DFT results

formula & space group & case & theory & remark & result \\
\hline
Cu6InSn & P4/mmm & - & PW91 & - & mean density of states in a window of roughly ±0.2 eV centred on EF 0.304 states/eV per atom \\
ZrTa2IrSi4 (zirconium tantalum iridium silicide) & No. 6 & - & r2SCAN & - & mean density of states in a window of roughly ±0.2 eV centred on EF 0.451 states/eV per atom \\
Sn2PbSi & R3m & on the lattice of Sn2GeSi & PBEsol & - & mean density of states in a window of roughly ±0.2 eV centred on EF 0.152 states/eV per atom; average Fermi velocity 4.729 10⁵ m/s \\
intermetallic CrMoNi6 & No. 25 & - & PBEsol & - & mean density of states in a window of roughly ±0.2 eV centred on EF 1.066 states/eV per atom; spin polarization P close to the Fermi level 23.96 %; maximum atom-resolved spin moment 1.516 μ_B \\
intermetallic Li3Ag & No. 225 & +1.6% (001) biaxial strain & BLYP & - & mean density of states in a window of roughly ±0.2 eV centred on EF 0.373 states/eV per atom; average Fermi velocity 7.617 10⁵ m/s; strain-induced change in total energy 0.509 meV atom⁻¹; mean in-plane stress (negative in compression) 0.261 GPa \\
WMoN2 (tungsten molybdenum nitride) & No. 164 & -2% (0001) biaxial strain & PBEsol & doubtful: the k-mesh, or the interpolation on it, may be too coarse & mean density of states in a window of roughly ±0.2 eV centred on EF 0.459 states/eV per atom \\
intermetallic Fe2CoPd2Ni & No. 38 & +3% uniaxial strain parallel to [010] & PBE & - & mean density of states in a window of roughly ±0.2 eV centred on EF 0.841 states/eV per atom; spin polarization P close to the Fermi level -67.74 %; maximum atom-resolved spin moment 2.965 μ_B; strain-induced change in total energy 4.242 meV atom⁻¹; uniaxial stress (tension positive) 3.630 GPa \\
ReSSe & - & sheet & PBE & - & mean density of states in a window of roughly ±0.2 eV centred on EF 0.270 states/eV per atom \\
ScRuP (scandium ruthenium phosphide) & No. 189 & +2% (0001) biaxial strain & PBE & - & mean density of states in a window of roughly ±0.2 eV centred on EF 0.355 states/eV per atom; strain-induced change in total energy 11.75 meV atom⁻¹; mean in-plane stress (negative in compression) 6.332 GPa \\
hexagonal SnFe3 & - & NM calculation & LDA & - & mean density of states in a window of roughly ±0.2 eV centred on EF 3.074 states/eV per atom \\
TaNbCo6 & P4/mmm & - & PBEsol & - & mean density of states in a window of roughly ±0.2 eV centred on EF 0.985 states/eV per atom \\
NbPI & No. 187 & under 2 GPa & rSCAN & - & mean density of states in a window of roughly ±0.2 eV centred on EF 0.489 states/eV per atom \\
rock-salt zinc monoselenide & - & - & LDA & - & mean density of states in a window of roughly ±0.2 eV centred on EF 0.296 states/eV per atom; average Fermi velocity 5.366 10⁵ m/s; energy relative to zinc blende 263.9 meV atom⁻¹ \\
PtNiGeSi & Pmc21 & - & PBEsol & - & mean density of states in a window of roughly ±0.2 eV centred on EF 0.255 states/eV per atom \\
Mo (molybdenum) & - & under 3 GPa & rev-vdW-DF2 & - & mean density of states in a window of roughly ±0.2 eV centred on EF 0.635 states/eV per atom; average Fermi velocity 8.076 10⁵ m/s \\
η-Sn4Au & No. 68 & -1.5% (001) biaxial strain & PBE & - & mean density of states in a window of roughly ±0.2 eV centred on EF 0.436 states/eV per atom; mean in-plane stress (negative in compression) -1.126 GPa \\
intermetallic MnFePdNi5 & No. 123 & - & PBE & doubtful & mean density of states in a window of roughly ±0.2 eV centred on EF 0.624 states/eV per atom; spin polarization P close to the Fermi level -41.05 % \\
intermetallic MnCo & No. 221 & - & SCAN & - & mean density of states in a window of roughly ±0.2 eV centred on EF 0.780 states/eV per atom; average Fermi velocity 3.465 10⁵ m/s; spin polarization P close to the Fermi level 74.29 %; maximum atom-resolved spin moment 3.055 μ_B \\
TaSiCSn & No. 25 & under 5 GPa & PBE & - & mean density of states in a window of roughly ±0.2 eV centred on EF 0.541 states/eV per atom; average Fermi velocity 3.843 10⁵ m/s \\
MnP-type nickel monosilicide & No. 62 & under 6 GPa & RPBE & - & mean density of states in a window of roughly ±0.2 eV centred on EF 0.242 states/eV per atom \\
SrPbO3 (strontium metaplumbate) & No. 221 & - & PBE & - & mean density of states in a window of roughly ±0.2 eV centred on EF 0.128 states/eV per atom; relative energy vs. the Cmcm polymorph 119.9 meV atom⁻¹ \\
NiAl3 & R-3m & +1.5% uniaxial strain along [0001] & WC & - & mean density of states in a window of roughly ±0.2 eV centred on EF 0.341 states/eV per atom; average Fermi velocity 6.607 10⁵ m/s \\
Mn6AlGaC2 & Fm-3m & no spin & PBE & - & mean density of states in a window of roughly ±0.2 eV centred on EF 1.801 states/eV per atom; total energy relative to the ferromagnetically initialized calculation 161.7 meV per Mn atom \\
intermetallic Pt3IrAl4 & No. 146 & -1% uniaxial strain parallel to [0001] & PBEsol & - & mean density of states in a window of roughly ±0.2 eV centred on EF 0.442 states/eV per atom; strain-induced change in total energy 0.876 meV atom⁻¹; uniaxial stress (tension positive) -1.994 GPa \\